compound  space group  method  formation enthalpy [eV/atom]
AgCs2SbSe4  Fddd  r²SCAN+rVV10  -0.76
MoO6W  Pc  r²SCAN+U  -2.05
Ag2InIrO4  P-31m  HSE06 hybrid DFT  -0.77
chalcopyrite magnesium silicon nitride  -  r2SCAN meta-GGA  -1.34
AuInSb8Zn2  P2_1  r2SCAN meta-GGA  -0.06
BaBeSe4Si  Ama2  r2SCAN meta-GGA  -1.22
BiHgMg2Na7O12Te  C2  r2SCAN meta-GGA  -1.73
Mg2Ti6Zn  I4/mmm  r²SCAN+rVV10  -0.03